Calculated properties

According to r²SCAN+U, 2H-barium nickel trioxide has a net moment of 0.00 μB per atom.

At the r2SCAN level, tetragonal chromium(III) tantalate [I41md, No. 109] shows an energy of formation of -2.85 eV per atom.

According to r2SCAN, orthorhombic BiO7Y3 [Cmcm, No. 63] has a lattice thermal conductivity in its best direction at 300 K by the Boltzmann equation in r2SCAN of 3.39 W/(m K).

At the r²SCAN+U level, the (11-20) facet of trigonal BaF6Ni2 [P-31m, No. 162] shows a surface energy of 0.65 J/m².